DFT results

| Compound | Space group | Case | Functional | Result |
|---|---|---|---|---|
| intermetallic Nb3Pt5 | P4/mmm, no. 123 | - | r2SCAN+rVV10 | DOS within ~0.2 eV of E_F 0.610 states/eV per atom |
| intermetallic MoRu6Co | Cmm2, no. 35 | -0.8% uniaxial strain along [010] | r²SCAN | DOS within ~0.2 eV of E_F 0.927 states/eV per atom; E_strain 1.452 meV/atom; uniaxial stress (tension positive) -4.131 GPa |
| Mo7RhNi2 | P3m1 | - | HSE06 | DOS within ~0.2 eV of E_F 0.729 states/eV per atom |
| Cu6Ge (copper germanide) | R-3m, no. 166 | at 4 GPa | mBEEF | DOS within ~0.2 eV of E_F 0.273 states/eV per atom |
| bismuth telluride | C2/m, no. 12 | at 1.5 GPa | LDA | DOS within ~0.2 eV of E_F 0.084 states/eV per atom |
| Hf2In2C | R-3m | +1.5% biaxial strain in the (0001) plane | HSE12s | DOS within ~0.2 eV of E_F 0.296 states/eV per atom |
| Ba2AsVN4 | P4mm, no. 99 | on the lattice of Ba2PVN4 | GGA-PBEsol | DOS within ~0.2 eV of E_F 0.202 states/eV per atom |
| IrNi2AgO6 (iridium nickel silver oxide) | R3, no. 146 | - | GGA-PBEsol | DOS within ~0.2 eV of E_F 0.719 states/eV per atom; DOS spin polarization near E_F -12.66 %; max. atomic spin moment m_s 1.028 Bohr magnetons |
| ZrPtGe2 (zirconium platinum germanide) | P4/nmm, no. 129 | - | LDA | DOS within ~0.2 eV of E_F 0.466 states/eV per atom |
| MoMn3 | Cmcm | - | r²SCAN | DOS within ~0.2 eV of E_F 0.765 states/eV per atom; DOS spin polarization near E_F 67.47 %; max. atomic spin moment m_s 3.241 Bohr magnetons |
| YRu2GeSi | I4mm, no. 107 | - | GGA-PBEsol | DOS within ~0.2 eV of E_F 0.543 states/eV per atom |
| 6R-TaSe2 | R3m | at 4.5 GPa | LDA | DOS within ~0.2 eV of E_F 0.509 states/eV per atom |
| Sc2AsSb | R-3m | +1.5% biaxial strain in the (10-10) plane | r²SCAN | DOS within ~0.2 eV of E_F 0.155 states/eV per atom; mean Fermi velocity ⟨v_F⟩ 6.445 10⁵ m/s; E_strain 4.474 meV/atom; avg. in-plane stress (+ = tension) 2.139 GPa |
| SrAuNiBiSb | P4/nmm, no. 129 | - | LDA | DOS within ~0.2 eV of E_F 0.386 states/eV per atom |
| MgRhCo2C (magnesium rhodium cobalt carbide) | P4/mmm, no. 123 | +2.25% biaxial strain in the (001) plane, other dimensions held | GGA-PBEsol | DOS within ~0.2 eV of E_F 0.665 states/eV per atom; DOS spin polarization near E_F -63.38 %; max. atomic spin moment m_s 0.545 Bohr magnetons; magnetocrystalline anisotropy per atom (positive favours an easy axis over an easy plane) -0.052 meV/atom; magnetocrystalline anisotropy energy density (positive for an easy axis) -0.703 MJ/m³; orbital magnetic moment μ_L of the most magnetic species 0.005 Bohr magnetons |
| TaSSe | R3m, no. 160 | on the lattice of ReSSe | rev-vdW-DF2 | DOS within ~0.2 eV of E_F 1.049 states/eV per atom; mean Fermi velocity ⟨v_F⟩ 2.144 10⁵ m/s |
| Ba2CoPtN (barium cobalt platinum nitride) | P4/mmm, no. 123 | on the lattice of Ca2CoPtN | revTPSS | DOS within ~0.2 eV of E_F 0.325 states/eV per atom |
| intermetallic ZrAuGa | P63/mmc, no. 194 | - | r²SCAN | DOS within ~0.2 eV of E_F 0.713 states/eV per atom |
| PtS2F2 | C2/m, no. 12 | at 3 GPa | r2SCAN+rVV10 | DOS within ~0.2 eV of E_F 0.409 states/eV per atom |
| La5P4Sb | R-3m, no. 166 | - | revTPSS | DOS within ~0.2 eV of E_F 0.179 states/eV per atom |
| Sc4RuCo | I422 | - | GGA-PBEsol | DOS within ~0.2 eV of E_F 1.050 states/eV per atom |
| Ni5Ag3 | Fmmm | -2.4% uniaxial strain along [100] | r²SCAN | DOS within ~0.2 eV of E_F 0.858 states/eV per atom; DOS spin polarization near E_F -67.26 %; max. atomic spin moment m_s 0.645 Bohr magnetons; E_strain 4.104 meV/atom; uniaxial stress (tension positive) -4.119 GPa |
| MnRuSi2 (manganese ruthenium silicide) | P21, no. 4 | - | r²SCAN | DOS within ~0.2 eV of E_F 0.268 states/eV per atom; DOS spin polarization near E_F -43.23 %; max. atomic spin moment m_s 2.986 Bohr magnetons |
| ZrSeTe | P3m1, no. 156 | +2.4% biaxial strain in the (0001) plane | rev-vdW-DF2 | DOS within ~0.2 eV of E_F 0.243 states/eV per atom; E_strain 9.959 meV/atom; avg. in-plane stress (+ = tension) 2.220 GPa |
| intermetallic Cd2YPt | Cmcm, no. 63 | - | HSE06 | DOS within ~0.2 eV of E_F 0.336 states/eV per atom |
| intermetallic VRe2 | Fd-3m, no. 227 | - | GGA-PBEsol | DOS within ~0.2 eV of E_F 1.232 states/eV per atom; DOS spin polarization near E_F -4.68 %; Hill-averaged shear modulus G_H 92.44 GPa; Young's modulus E in the Hill approximation 249.6 GPa; elastic stiffness c11 353.6 GPa; elastic stiffness c12 239.5 GPa |
| intermetallic CaMgIn2Al | I-4m2, no. 119 | - | GGA-PBEsol | DOS within ~0.2 eV of E_F 0.246 states/eV per atom |
| intermetallic AuCu6In | P-6m2, no. 187 | - | optB88-vdW | DOS within ~0.2 eV of E_F 0.221 states/eV per atom |
| La2Pt4GaAl3 | P-4m2 | - | HSE06 | DOS within ~0.2 eV of E_F 0.631 states/eV per atom; elastic stiffness c11 141.3 GPa; elastic stiffness c12 79.14 GPa; elastic stiffness c13 130.0 GPa; elastic stiffness c33 142.8 GPa; elastic stiffness c44 45.10 GPa |
| CaAg6Ge2 (calcium silver germanide) | P4/mmm, no. 123 | on the lattice of CaAg6Sn2 | r2SCAN+SOC | DOS within ~0.2 eV of E_F 0.272 states/eV per atom |
| MgYRh2Si2 (magnesium yttrium rhodium silicide) | P-3m1, no. 164 | - | r²SCAN | DOS within ~0.2 eV of E_F 0.390 states/eV per atom; Hill-averaged shear modulus G_H 66.23 GPa; Young's modulus E in the Hill approximation 168.4 GPa; elastic stiffness c11 244.5 GPa; elastic stiffness c12 94.78 GPa; elastic stiffness c13 65.73 GPa |
| Nb3Co2NiSi3 (niobium cobalt nickel silicide) | P3m1, no. 156 | +1% uniaxial strain along [0001] | r²SCAN | DOS within ~0.2 eV of E_F 0.339 states/eV per atom; E_strain 0.736 meV/atom; uniaxial stress (tension positive) 1.859 GPa |